Relaxed structures from a DFT study of interstitial H near the interface of amorphous Al2O3 on amorphous SiO2

They can include metastable forms and reference structures, such as a clean host or a free molecule. Learned potentials proposed many of the starting structures, and made any amorphous part.

A periodic cell (Al52HO148Si35, charge +1), relaxed in r2SCAN:
236
Lattice="11 0 0 0 11 0 0 0 24.3453" pbc="T T T"
Al 5.395 1.08 0.062
Al 2.426 2.823 0.073
O 0.864 2.013 0.232
O 3.913 8.976 0.234
Si 7.022 7.502 0.256
O 4.074 2.182 0.438
Si 8.78 5.258 0.436
O 3.023 6.085 0.361
Al 5.878 4.88 0.593
O 2.126 10.635 0.663
Al 10.441 2.912 0.825
Al 0.41 0.402 0.91
O 7.538 4.441 1.156
O 5.96 6.614 1.171
Al 9.827 7.803 1.166
O 8.061 8.377 1.209
O 9.642 1.415 1.293
Al 3.665 10.268 1.524
O 1.78 8.156 1.552
O 5.118 0.255 1.679
O 9.422 6.117 1.695
O 2.495 3.453 1.763
Al 2.319 6.485 1.877
Al 4.106 2.923 2.135
O 5.313 4.152 2.078
O 10.789 3.583 2.426
Al 8.512 1.297 2.628
O 10.497 8.517 2.574
O 0.466 10.934 2.66
O 1.121 5.587 2.813
Al 7.437 9.103 2.81
Al 1.196 9.277 2.848
O 7.497 10.858 2.81
Al 5.344 6.848 2.905
O 7.039 2.313 2.969
Al 7.04 4.175 2.98
Al 10.214 5.192 3.005
O 5.839 8.49 2.992
Al 1.438 3.744 3.137
O 2.99 9.972 3.116
Al 5.91 0.883 3.199
O 3.583 6.597 3.204
O 4.347 1.998 3.631
O 8.639 4.449 3.733
O 6.246 5.655 3.912
Al 0.169 0.955 4.071
O 9.461 1.422 4.122
O 1.448 2.134 4.089
O 8.429 8.352 4.058
Al 10.23 7.948 4.286
O 2.703 4.137 4.361
O 10.227 6.207 4.452
O 0.986 8.558 4.469
Al 3.785 10.351 4.617
O 5.484 10.805 4.591
Al 2.989 5.802 4.736
Al 3.053 2.419 4.978
Al 9.153 5.075 5.428
O 0.222 10.882 5.528
O 2.964 0.591 5.588
O 3.54 8.866 5.573
O 7.148 1.514 5.74
Al 8.976 2.29 5.658
O 10.387 3.465 5.657
Al 6.134 5.995 5.731
Al 7.846 8.125 5.713
H 6.54 2.256 5.788
O 4.348 5.665 5.799
Al 1.872 8.369 5.939
O 7.935 6.351 5.956
Al 6.577 10.877 5.997
O 1.945 6.617 6.102
O 6.058 7.795 6.09
O 8.017 9.902 6.11
O 8.072 3.749 6.247
O 9.944 8.364 6.174
Al 9.72 10.355 6.503
Al 1.598 0.183 6.604
O 3.459 3.039 6.678
Al 4.726 8.643 6.835
O 9.47 1.121 6.886
O 10.071 5.541 7.047
O 5.62 10.121 7.21
Al 10.715 3.935 7.307
Al 4.275 4.613 7.311
O 6.008 4.973 7.303
O 1.725 9.537 7.35
Al 10.072 7.196 7.53
O 1.229 1.456 7.743
O 1.376 4.242 7.733
Al 7.474 4.224 7.779
Al 1.794 5.945 7.796
Al 2.423 2.851 8.281
O 10.139 10.308 8.262
Al 10.496 1.198 8.408
O 3.449 5.887 8.361
O 0.585 7.103 8.466
O 4.056 8.8 8.494
O 9.935 2.949 8.592
O 8.846 7.888 8.638
O 7.093 3.002 9.026
O 4.098 3.602 8.981
O 8.279 5.151 9.049
Al 2.475 9.416 9.012
Al 5.756 9.611 8.967
Al 8.917 9.57 9.298
O 7.369 10.389 9.259
Al 7.715 6.776 9.441
O 6.277 7.888 9.597
O 5.113 0.153 9.666
Al 8.779 3.375 9.934
Al 5.621 3.58 9.875
O 1.825 2.753 9.979
O 2.511 10.898 9.956
O 10.93 0.901 10.232
Al 3.625 5.366 10.179
O 1.699 5.487 10.248
Al 0.715 6.952 10.274
O 1.921 8.29 10.343
Al 6.721 0.73 10.38
O 5.542 5.255 10.407
O 8.447 1.464 10.626
Al 1.653 1.244 10.868
O 9.337 9.93 10.933
O 10.089 3.998 11.046
O 4.002 6.915 11.119
Al 4.11 10.865 11.085
Si 9.662 0.461 11.198
O 5.88 2.385 11.159
O 7.765 6.712 11.189
Al 5.849 6.979 11.233
O 10.3 7.257 11.175
Al 1.364 3.966 11.307
O 3.302 4.158 11.668
Si 2.963 8.044 11.654
O 3.756 9.375 11.887
O 5.997 10.934 11.862
O 3.178 1.037 12.032
O 7.824 3.819 11.975
Si 9.045 7.07 12.167
O 0.953 2.288 12.298
Si 9.366 4.272 12.489
Si 6.532 2.997 12.558
O 9.987 0.721 12.745
O 0.925 4.942 12.718
O 2.01 7.4 12.77
O 6.02 7.794 12.789
O 9.264 5.746 13.075
O 5.452 3.996 13.23
Si 3.809 4.081 13.23
O 8.595 8.227 13.183
Si 6.215 0.267 13.439
Si 10.78 1.978 13.417
O 6.972 1.733 13.468
O 9.793 3.231 13.611
Si 1.72 6.003 13.605
Si 3.343 1.151 13.673
Si 7.09 8.417 13.821
O 3.285 2.736 13.99
O 3.192 5.367 14.002
O 4.763 0.522 14.092
O 6.965 10.035 14.113
O 2.232 0.241 14.395
O 0.805 6.431 14.835
O 0.174 1.615 14.92
O 7.001 7.723 15.275
Si 1.173 0.542 15.592
O 0.385 10.245 16.089
Si 0.069 6.448 16.256
O 9.87 5.367 16.416
O 10.424 7.91 16.508
O 1.964 1.204 16.806
Si 6.89 7.769 16.887
Si 10.766 9.297 17.25
O 5.459 7.145 17.318
O 1.194 6.123 17.35
O 7.114 9.339 17.36
O 7.886 6.67 17.53
O 8.184 1.125 17.566
Si 8.904 5.44 17.729
O 1.647 3.561 17.795
O 8.244 3.942 17.9
O 3.178 8.06 17.875
O 9.502 9.955 17.979
Si 8.009 10.535 18.07
Si 1.897 2.025 18.18
Si 1.901 5.067 18.326
O 3.477 5.466 18.305
Si 4.24 6.915 18.324
O 0.784 9.03 18.457
Si 8.065 2.459 18.553
Si 2.289 8.869 18.943
O 3.314 1.891 18.952
O 9.802 5.923 18.995
O 2.944 10.315 19.123
O 0.795 1.317 19.177
O 6.577 2.246 19.194
O 7.378 10.745 19.566
O 9.121 2.359 19.812
O 1.173 5.13 19.78
Si 3.428 0.605 19.935
O 4.691 7.133 19.883
Si 6.428 0.938 20.156
O 4.942 0.382 20.325
Si 10.709 5.611 20.301
O 2.32 8.037 20.33
Si 0.842 1.161 20.815
O 9.775 4.579 21.124
Si 3.645 7.484 21.084
O 2.401 0.852 21.194
Si 9.742 2.992 21.185
O 0.295 2.562 21.383
O 10.996 6.749 21.377
O 10.88 0.067 21.507
O 6.788 1.414 21.632
O 3.331 6.239 22.036
O 4.275 8.703 21.951
O 9.827 8.837 22.166
O 8.929 2.524 22.503
Si 10.976 7.77 22.595
Si 10.004 10.345 22.674
Si 7.81 1.416 22.852
O 1.439 8.419 22.855
O 8.546 10.984 22.906
O 2.5 4 23.198
Si 3.445 5.293 23.342
Si 4.922 9.27 23.282
O 5.093 10.84 23.273
O 5.008 4.838 23.502
O 6.302 8.465 23.581
O 7.918 6.336 23.884
O 10.517 7.231 24.056
O 10.707 10.261 24.145
O 6.972 1.742 24.196
O 9.851 4.244 24.242
Al 2.076 8.952 24.324

A periodic cell (Al52HO148Si35, charge +1), relaxed in r2SCAN:
236
Lattice="11 0 0 0 11 0 0 0 24.3453" pbc="T T T"
Al 2.4 8.385 0.022
Al 5.348 0.997 0.099
Al 2.493 2.899 0.121
O 2.881 6.341 0.183
Si 7.131 7.415 0.231
O 1.045 1.938 0.365
Si 8.909 5.153 0.4
O 4.204 8.693 0.354
O 4.067 2.15 0.491
Al 6.009 4.815 0.561
O 2.388 10.285 0.578
Al 0.883 0.195 0.735
Al 10.518 2.798 0.836
O 7.659 4.343 1.128
O 9.443 1.526 1.177
O 6.071 6.545 1.17
Al 9.86 7.757 1.21
O 8.097 8.307 1.237
O 9.538 6.039 1.647
Al 3.832 10.005 1.587
O 5.137 0.186 1.718
O 1.88 7.991 1.683
O 2.636 3.696 1.757
Al 2.39 6.306 1.915
O 5.447 4.092 2.052
Al 4.173 2.945 2.15
O 10.917 3.529 2.401
O 0.635 10.837 2.491
Al 8.511 1.251 2.56
O 10.528 8.503 2.597
Al 7.429 9.072 2.819
O 7.491 10.822 2.795
O 1.19 5.533 2.933
Al 5.429 6.774 2.899
Al 1.266 9.166 2.864
Al 7.136 4.105 2.972
Al 10.322 5.14 2.975
O 5.814 8.459 2.991
O 7.093 2.26 3.119
Al 5.923 0.863 3.209
Al 1.518 3.684 3.179
O 3.685 6.429 3.18
O 3.085 9.863 3.174
O 4.412 1.996 3.617
O 8.759 4.375 3.675
Al 0.334 0.841 3.895
O 1.64 1.995 3.906
O 6.35 5.596 3.909
O 9.615 1.326 3.958
O 8.403 8.357 4.081
O 10.192 6.232 4.343
Al 10.213 7.96 4.319
O 2.745 4.069 4.444
O 0.988 8.534 4.514
Al 3.862 10.269 4.684
O 5.548 10.906 4.697
Al 3.018 5.757 4.777
Al 3.143 2.337 4.973
Al 9.144 5.138 5.331
Al 9.442 2.34 5.39
O 10.841 3.357 5.418
O 0.257 10.881 5.448
O 3.001 0.524 5.596
O 3.569 8.786 5.624
Al 6.21 5.917 5.725
O 4.396 5.715 5.83
Al 7.907 8.152 5.786
O 8.296 3.542 5.99
O 7.988 6.327 5.976
Al 1.873 8.316 5.977
O 7.994 10.006 6.085
O 1.987 6.579 6.153
O 6.119 7.707 6.182
O 9.84 8.313 6.185
Al 6.509 10.904 6.175
Al 9.724 10.391 6.426
Al 1.602 0.145 6.583
O 9.485 1.208 6.729
O 3.55 2.934 6.681
O 10.246 5.447 6.765
Al 4.716 8.465 6.914
Al 10.998 3.926 7.043
O 6.081 4.54 6.98
O 6.67 1.474 7.069
Al 7.161 3.221 7.231
O 5.572 9.971 7.245
Al 4.323 4.545 7.27
O 1.691 9.511 7.352
Al 9.813 6.909 7.634
O 1.264 1.459 7.689
O 1.573 4.23 7.68
H 6.936 1.051 7.92
Al 1.847 5.947 7.891
O 10.134 10.465 8.173
Al 10.515 1.3 8.335
Al 2.533 2.793 8.257
O 3.566 5.885 8.346
O 10.105 3.102 8.37
O 0.449 6.97 8.469
O 8.727 8.136 8.503
O 3.992 8.752 8.545
O 8.696 5.71 8.78
O 7.368 3.326 9.001
O 4.27 3.604 8.965
Al 2.419 9.395 9.024
Al 5.685 9.637 9.003
Al 8.9 9.741 9.194
O 7.31 10.54 9.196
Al 9.009 4.071 9.383
Al 7.739 7.025 9.445
O 5.049 0.141 9.733
O 6.241 8.001 9.67
O 1.917 2.73 9.937
Al 5.816 3.683 9.873
O 2.423 10.876 9.968
O 1.753 5.471 10.141
O 10.82 1.021 10.173
Al 3.711 5.374 10.153
Al 0.668 6.896 10.256
O 1.883 8.227 10.313
O 5.611 5.335 10.39
Al 6.65 0.687 10.561
Al 1.571 1.247 10.832
O 9.424 9.889 10.822
O 8.281 1.267 10.926
O 9.827 4.172 10.91
O 5.901 2.428 11.126
O 3.997 6.9 11.143
Al 4.013 10.847 11.13
Si 9.626 0.428 11.206
O 7.762 6.755 11.17
O 10.292 7.277 11.174
Al 1.503 3.967 11.269
Al 5.853 7.014 11.263
Si 2.913 8.007 11.64
O 3.318 4.177 11.67
O 3.673 9.346 11.896
O 5.812 10.927 11.961
O 3.075 1.003 12.074
O 0.925 2.375 12.194
O 7.606 3.995 12.204
Si 9.047 7.096 12.169
Si 9.189 4.306 12.403
Si 6.441 2.996 12.618
O 0.896 4.98 12.582
O 10.174 0.621 12.711
O 1.962 7.398 12.77
O 6.013 7.811 12.818
O 9.262 5.768 13.06
O 8.587 8.278 13.158
Si 10.774 2.007 13.325
O 5.314 3.918 13.321
Si 3.703 4.059 13.275
O 9.72 3.199 13.416
Si 6.095 0.27 13.527
O 6.857 1.72 13.519
Si 1.621 6.001 13.571
Si 3.232 1.132 13.714
Si 7.095 8.444 13.829
O 3.116 2.722 13.996
O 3.064 5.343 14.029
O 6.908 10.05 14.147
O 4.65 0.53 14.193
O 2.125 0.232 14.448
O 0.655 6.41 14.77
O 0.148 1.747 14.861
O 7.064 7.741 15.278
Si 1.054 0.637 15.604
O 0.23 10.376 16.131
Si 10.963 6.527 16.212
O 9.779 5.441 16.442
O 10.325 8 16.434
O 1.83 1.307 16.825
Si 6.865 7.847 16.875
O 5.391 7.283 17.229
O 1.127 6.284 17.293
Si 10.674 9.348 17.253
O 7.072 9.423 17.33
O 8.141 1.192 17.614
O 7.793 6.735 17.593
O 1.702 3.74 17.666
Si 8.833 5.519 17.768
O 3.196 8.32 17.907
O 8.184 4.016 17.966
O 9.436 9.986 18.046
Si 1.865 2.218 18.138
Si 7.953 10.595 18.092
Si 1.858 5.233 18.256
O 3.415 5.684 18.267
Si 4.21 7.108 18.282
O 0.71 8.998 18.425
Si 8 2.524 18.603
O 3.295 2.005 18.87
O 9.757 6.047 18.997
Si 2.2 8.993 18.98
O 0.739 1.71 19.215
O 6.513 2.292 19.245
O 2.631 10.504 19.25
O 7.289 10.775 19.574
O 1.124 5.214 19.711
O 4.714 7.265 19.835
Si 3.328 0.776 19.93
O 9.045 2.427 19.867
O 4.831 0.398 20.245
Si 6.33 0.956 20.166
Si 10.682 5.718 20.284
O 2.324 8.106 20.334
Si 0.792 1.373 20.819
Si 3.654 7.511 21.043
O 9.742 4.691 21.097
O 2.377 1.199 21.201
Si 9.583 3.122 21.242
O 10.964 0.077 21.296
O 0.004 6.827 21.38
O 0.071 2.58 21.61
O 6.622 1.351 21.679
O 3.36 6.183 21.902
O 4.286 8.609 22.05
O 9.895 8.947 22.145
O 8.571 2.833 22.469
Si 10.092 10.489 22.544
Si 0.013 7.858 22.603
O 8.666 0.215 22.74
Si 7.717 1.51 22.836
O 1.516 8.364 22.913
O 2.481 4.065 23.239
Si 3.425 5.357 23.282
Si 5.054 9.139 23.33
O 5.116 10.711 23.352
O 6.474 8.366 23.493
O 4.956 4.905 23.591
O 8.003 6.224 23.869
O 10.508 7.323 24.049
O 10.814 10.485 23.978
O 6.884 1.723 24.207
O 10.028 4.176 24.225

A periodic cell (Al52HO148Si35, net moment 1 μB), relaxed in r2SCAN:
236
Lattice="11 0 0 0 11 0 0 0 24.3453" pbc="T T T"
Al 2.394 8.409 0.038
Al 5.357 0.992 0.13
Al 2.505 2.905 0.135
O 2.879 6.338 0.191
Si 7.133 7.414 0.242
O 1.053 1.945 0.363
Si 8.904 5.149 0.407
O 4.201 8.694 0.352
O 4.082 2.158 0.504
Al 6.002 4.814 0.579
O 2.398 10.29 0.594
Al 0.893 0.206 0.754
Al 10.522 2.801 0.84
O 7.654 4.344 1.132
O 9.444 1.529 1.17
O 6.073 6.541 1.171
Al 9.855 7.758 1.228
O 8.096 8.308 1.243
O 9.548 6.035 1.644
Al 3.848 9.994 1.616
O 5.144 0.183 1.735
O 1.868 7.995 1.688
O 2.64 3.701 1.76
Al 2.386 6.312 1.926
O 5.44 4.108 2.073
Al 4.174 2.948 2.176
O 10.921 3.535 2.395
O 0.628 10.852 2.501
Al 8.511 1.263 2.562
O 10.52 8.522 2.603
Al 7.414 9.088 2.829
O 7.5 10.831 2.781
O 1.188 5.533 2.939
Al 5.436 6.773 2.91
O 5.799 8.464 2.943
Al 1.262 9.178 2.878
Al 7.137 4.107 2.995
Al 10.322 5.14 2.989
O 7.089 2.268 3.095
Al 1.52 3.68 3.189
O 3.689 6.433 3.174
O 3.073 9.857 3.184
Al 5.93 0.857 3.258
O 4.422 1.987 3.625
O 8.765 4.377 3.683
Al 0.327 0.865 3.914
O 1.661 1.991 3.89
O 6.375 5.613 3.921
O 9.608 1.353 3.958
O 8.385 8.375 4.086
O 10.176 6.255 4.331
Al 10.198 7.984 4.333
O 2.769 4.067 4.423
O 0.984 8.534 4.515
Al 3.866 10.268 4.693
O 5.55 10.826 4.678
Al 3.031 5.753 4.774
Al 3.167 2.335 4.982
Al 9.414 2.369 5.4
O 10.874 3.323 5.4
Al 9.145 5.173 5.351
O 0.247 10.883 5.445
O 2.996 0.525 5.598
O 3.558 8.786 5.628
O 4.414 5.716 5.808
Al 6.232 5.936 5.753
Al 7.892 8.208 5.803
O 8.366 3.635 6.046
O 8.016 6.38 6.009
Al 1.868 8.308 5.978
O 1.989 6.567 6.126
O 7.972 10.033 6.106
Al 6.501 0.023 6.225
O 6.112 7.723 6.167
O 9.842 8.341 6.18
Al 9.694 10.42 6.433
Al 1.593 0.141 6.581
O 6.542 1.658 6.628
O 9.49 1.228 6.726
O 3.559 2.972 6.661
O 10.307 5.458 6.74
Al 4.726 8.5 6.904
Al 0.02 3.909 7.023
O 6.106 4.599 7.021
Al 7.109 3.164 7.15
Al 4.34 4.563 7.258
O 5.591 9.986 7.257
O 1.678 9.503 7.352
Al 9.811 6.901 7.611
O 1.243 1.449 7.681
O 1.591 4.204 7.681
Al 1.844 5.925 7.857
Al 2.573 2.74 8.248
O 10.105 10.475 8.181
Al 10.501 1.307 8.323
O 3.56 5.907 8.322
O 10.137 3.105 8.364
O 0.461 6.965 8.452
O 8.74 8.12 8.503
O 3.988 8.761 8.538
H 3.869 1.177 8.554
O 8.712 5.698 8.751
O 7.372 3.295 8.952
O 4.269 3.662 8.979
Al 2.408 9.374 9.017
Al 5.692 9.612 8.998
Al 8.908 9.713 9.217
Al 8.995 4.048 9.33
O 7.295 10.412 9.319
Al 7.731 6.997 9.404
O 6.213 7.932 9.626
O 5.018 0.147 9.699
Al 5.852 3.675 9.827
O 1.932 2.714 9.935
O 2.399 10.835 9.994
Al 3.731 5.336 10.109
O 1.762 5.448 10.137
O 10.822 1.029 10.171
Al 0.679 6.87 10.229
O 1.893 8.198 10.309
O 5.641 5.311 10.391
Al 6.662 0.679 10.503
Al 1.564 1.236 10.816
O 9.489 9.871 10.83
O 8.287 1.242 10.918
O 9.793 4.158 10.88
O 5.91 2.42 11.093
O 7.783 6.761 11.138
O 4.004 6.86 11.126
Al 4.005 10.825 11.117
Si 9.638 0.417 11.198
Al 5.861 6.981 11.229
O 10.325 7.259 11.176
Al 1.521 3.954 11.252
Si 2.931 7.975 11.622
O 3.325 4.152 11.672
O 3.698 9.313 11.876
O 5.8 10.925 11.916
O 3.075 0.981 12.07
Si 9.062 7.082 12.142
O 0.935 2.367 12.191
O 7.594 3.991 12.212
Si 9.179 4.294 12.375
Si 6.436 2.976 12.588
O 0.905 4.963 12.573
O 10.177 0.62 12.71
O 1.996 7.383 12.779
O 6.022 7.775 12.792
O 9.264 5.755 13.039
O 8.598 8.256 13.146
Si 10.777 2.009 13.309
O 5.313 3.883 13.322
Si 3.705 4.033 13.268
O 9.723 3.198 13.399
Si 6.094 0.25 13.48
O 6.855 1.698 13.49
Si 1.635 5.983 13.556
Si 3.239 1.111 13.703
Si 7.1 8.422 13.794
O 3.12 2.696 14.001
O 3.066 5.312 14.035
O 6.907 10.03 14.101
O 4.656 0.499 14.173
O 2.133 0.216 14.454
O 0.153 1.75 14.85
O 0.668 6.397 14.76
O 7.056 7.738 15.258
Si 1.057 0.642 15.591
O 0.234 10.384 16.131
Si 10.979 6.527 16.196
O 9.798 5.44 16.444
O 10.339 8 16.421
O 1.827 1.316 16.817
Si 6.87 7.849 16.851
O 5.401 7.289 17.235
Si 10.684 9.347 17.243
O 1.139 6.297 17.286
O 7.083 9.427 17.305
O 8.157 1.195 17.603
O 7.803 6.74 17.572
O 1.715 3.754 17.661
Si 8.846 5.529 17.762
O 3.211 8.334 17.913
O 8.198 4.024 17.966
O 9.443 9.98 18.039
Si 1.872 2.229 18.126
Si 7.963 10.595 18.073
Si 1.864 5.247 18.253
O 3.421 5.696 18.272
Si 4.22 7.118 18.289
O 0.718 8.997 18.419
Si 8.014 2.526 18.594
O 3.304 2.008 18.852
O 9.76 6.071 18.995
Si 2.205 8.998 18.983
O 0.75 1.73 19.21
O 6.527 2.292 19.233
O 2.625 10.513 19.256
O 7.292 10.771 19.551
O 1.122 5.226 19.705
O 4.72 7.272 19.842
Si 3.335 0.786 19.919
O 9.059 2.424 19.856
O 4.838 0.403 20.224
Si 6.34 0.953 20.152
Si 10.682 5.731 20.284
O 2.331 8.108 20.334
Si 0.804 1.394 20.814
O 9.733 4.696 21.076
Si 3.661 7.52 21.054
O 2.391 1.224 21.19
Si 9.585 3.127 21.234
O 10.979 0.097 21.284
O 0.005 6.824 21.394
O 0.078 2.6 21.601
O 6.638 1.335 21.663
O 3.37 6.191 21.912
O 4.298 8.627 22.044
O 9.923 8.965 22.128
O 8.566 2.835 22.45
Si 10.116 10.505 22.54
Si 0.023 7.868 22.611
O 8.686 0.223 22.733
Si 7.722 1.507 22.831
O 1.532 8.363 22.912
O 2.493 4.063 23.24
Si 3.429 5.362 23.296
Si 5.057 9.144 23.34
O 5.13 10.716 23.363
O 6.473 8.361 23.497
O 4.962 4.909 23.595
O 8.012 6.23 23.873
O 10.848 10.505 23.963
O 10.509 7.358 24.058
O 6.886 1.724 24.192
O 10.018 4.172 24.217

A periodic cell (Al52HO148Si35, net moment 1 μB), relaxed in r2SCAN:
236
Lattice="11 0 0 0 11 0 0 0 24.3453" pbc="T T T"
Al 5.4 1.076 0.065
Al 2.429 2.822 0.063
O 0.865 2.015 0.212
O 3.921 8.98 0.222
O 3.009 6.093 0.343
Si 7.025 7.5 0.253
O 4.078 2.183 0.422
Si 8.768 5.247 0.437
Al 5.866 4.88 0.599
O 2.134 10.636 0.656
Al 10.442 2.911 0.818
Al 0.414 0.406 0.904
O 7.526 4.438 1.153
O 5.955 6.615 1.156
Al 9.825 7.789 1.175
O 8.067 8.374 1.2
O 9.646 1.411 1.275
O 1.787 8.161 1.547
Al 3.672 10.263 1.533
O 5.126 0.249 1.668
O 2.493 3.454 1.745
O 9.422 6.104 1.687
Al 2.317 6.486 1.873
Al 4.101 2.918 2.133
O 5.299 4.152 2.078
O 10.789 3.58 2.414
Al 8.518 1.301 2.621
O 10.501 8.515 2.569
O 0.468 10.936 2.651
O 1.115 5.583 2.793
Al 7.437 9.113 2.804
O 7.504 10.863 2.793
O 7.04 2.313 2.941
Al 5.345 6.867 2.899
O 5.829 8.514 2.938
Al 1.198 9.279 2.852
Al 7.027 4.173 2.997
Al 10.21 5.184 3.007
Al 1.441 3.743 3.128
O 2.988 9.973 3.118
Al 5.914 0.885 3.199
O 3.585 6.599 3.189
O 4.343 1.98 3.614
O 8.636 4.445 3.733
O 6.251 5.676 3.893
O 8.427 8.357 4.048
Al 0.177 0.958 4.071
O 9.471 1.434 4.109
O 1.453 2.141 4.079
O 2.721 4.136 4.334
Al 10.228 7.953 4.29
O 10.223 6.211 4.442
O 0.984 8.558 4.467
Al 3.786 10.362 4.623
O 5.489 10.8 4.585
Al 3.003 5.799 4.728
Al 3.065 2.426 4.982
Al 9.15 5.084 5.431
O 0.228 10.891 5.529
O 2.966 0.606 5.588
Al 8.97 2.297 5.649
O 10.388 3.473 5.648
O 3.536 8.877 5.573
O 7.155 1.526 5.702
H 6.517 2.257 5.74
Al 6.137 5.997 5.724
Al 7.835 8.135 5.707
O 4.359 5.649 5.792
O 7.934 6.359 5.942
Al 1.873 8.368 5.94
O 6.047 7.804 6.038
Al 6.575 10.892 6.003
O 1.946 6.607 6.076
O 8.017 9.912 6.104
O 9.943 8.37 6.171
O 8.084 3.76 6.265
Al 9.719 10.362 6.498
Al 1.606 0.189 6.612
O 3.436 3.057 6.69
Al 4.726 8.632 6.837
O 9.469 1.13 6.878
O 10.073 5.553 7.038
O 5.625 10.114 7.212
Al 10.708 3.942 7.303
Al 4.287 4.612 7.313
O 6.012 5.022 7.337
O 1.718 9.539 7.354
Al 10.076 7.206 7.532
O 1.224 1.458 7.753
O 1.361 4.25 7.753
Al 7.457 4.224 7.786
Al 1.798 5.949 7.767
Al 2.416 2.857 8.287
O 10.129 10.318 8.264
Al 10.492 1.199 8.402
O 3.443 5.886 8.361
O 0.592 7.092 8.469
O 4.058 8.804 8.506
O 9.943 2.949 8.593
O 8.863 7.887 8.66
O 7.088 3.002 9.043
O 4.094 3.616 9.004
Al 2.47 9.41 9.011
Al 5.753 9.612 8.971
O 8.291 5.138 9.057
Al 8.913 9.573 9.302
O 7.366 10.395 9.271
Al 7.712 6.77 9.431
O 6.279 7.891 9.621
O 5.108 0.159 9.675
Al 8.787 3.386 9.915
Al 5.619 3.576 9.895
O 1.826 2.754 9.994
O 2.501 10.885 9.975
O 10.921 0.909 10.239
Al 3.627 5.364 10.177
O 1.709 5.483 10.284
Al 0.719 6.942 10.269
Al 6.715 0.734 10.385
O 5.542 5.249 10.436
O 1.921 8.284 10.357
O 8.437 1.474 10.645
Al 1.645 1.24 10.868
O 9.335 9.936 10.94
O 10.052 3.994 11.069
O 4.003 6.913 11.127
Al 4.097 10.852 11.082
Si 9.653 0.469 11.202
O 5.873 2.389 11.19
O 7.778 6.705 11.188
Al 5.853 6.973 11.234
O 10.322 7.256 11.198
Al 1.388 3.964 11.328
O 3.302 4.148 11.7
Si 2.964 8.04 11.662
O 3.749 9.374 11.916
O 5.997 10.928 11.871
O 3.18 1.036 12.037
O 7.79 3.837 12.058
Si 9.053 7.066 12.168
O 0.953 2.286 12.309
Si 9.339 4.271 12.513
Si 6.514 2.988 12.597
O 0.928 4.93 12.742
O 9.979 0.727 12.753
O 2.029 7.395 12.796
O 6.023 7.771 12.804
O 9.271 5.752 13.094
O 8.599 8.227 13.184
O 5.43 3.97 13.289
Si 3.793 4.063 13.263
Si 6.204 0.253 13.447
Si 10.775 1.983 13.419
O 6.958 1.717 13.5
O 9.797 3.237 13.635
Si 1.722 5.999 13.617
Si 3.335 1.135 13.673
Si 7.095 8.406 13.821
O 3.26 2.715 14.017
O 3.18 5.349 14.043
O 4.751 0.503 14.106
O 6.952 10.019 14.127
O 2.222 0.217 14.39
O 0.803 6.44 14.845
O 0.171 1.611 14.925
O 7.022 7.712 15.282
Si 1.171 0.537 15.584
O 0.38 10.248 16.1
Si 0.067 6.452 16.26
O 9.867 5.372 16.426
O 10.419 7.911 16.524
O 1.976 1.2 16.793
Si 6.894 7.766 16.887
O 5.458 7.144 17.312
Si 10.765 9.3 17.259
O 1.189 6.125 17.359
O 7.114 9.338 17.364
O 8.188 1.124 17.563
O 7.883 6.671 17.552
Si 8.905 5.444 17.74
O 1.65 3.561 17.785
O 8.245 3.945 17.902
O 3.174 8.053 17.866
O 9.5 9.954 17.993
Si 8.008 10.535 18.071
Si 1.901 2.023 18.163
Si 1.899 5.064 18.325
O 3.477 5.464 18.303
Si 4.24 6.913 18.319
Si 8.066 2.459 18.548
O 0.787 9.038 18.463
O 3.314 1.892 18.943
Si 2.295 8.87 18.937
O 9.805 5.923 19.007
O 2.963 10.312 19.102
O 0.796 1.312 19.153
O 6.575 2.248 19.179
O 7.373 10.749 19.564
O 9.121 2.357 19.806
O 1.174 5.118 19.779
Si 3.429 0.603 19.924
O 4.693 7.137 19.874
Si 6.427 0.947 20.153
O 4.941 0.392 20.323
Si 10.714 5.605 20.311
O 2.328 8.042 20.325
Si 0.838 1.156 20.792
O 9.774 4.571 21.125
Si 3.653 7.488 21.083
O 2.394 0.837 21.174
Si 9.749 2.983 21.181
O 0.306 2.563 21.357
O 0.012 6.735 21.39
O 10.859 0.07 21.466
O 6.795 1.439 21.618
O 4.287 8.706 21.942
O 3.336 6.236 22.022
O 9.845 8.834 22.145
O 8.95 2.498 22.497
Si 10.991 7.772 22.599
Si 10.004 10.345 22.65
Si 7.813 1.405 22.845
O 1.454 8.423 22.848
O 8.534 10.964 22.87
O 2.503 3.998 23.183
Si 3.444 5.294 23.337
Si 4.934 9.273 23.279
O 5.113 10.843 23.256
O 5.006 4.844 23.497
O 6.311 8.461 23.567
O 7.925 6.336 23.878
O 10.528 7.248 24.058
O 10.72 10.287 24.109
O 6.979 1.734 24.183
O 9.837 4.236 24.229
Al 2.084 8.954 24.324
